Calculated properties

Q: What does PBE+D3(BJ) give for ordered Hf0.5Zr0.5O2 (P-3m1)?
A: The length of lattice vector a is 3.246 Å, the c-axis lattice parameter is 18.42 Å, the density ρ is 6.591 g/cm^3, the average nearest-neighbor distance ⟨dNN⟩ is 2.108 Å, the min. Zr–1NN distance is 2.112 Å and the longest Zr–neighbour distance in the first coordination sphere is 2.113 Å.